formula, symmetry, functional, density of electronic states g(E) within roughly 0.2 eV on either side of the Fermi level [states/eV per atom]
TaVPd₂Si₄, P4/mmm, DFT (r2SCAN), 0.506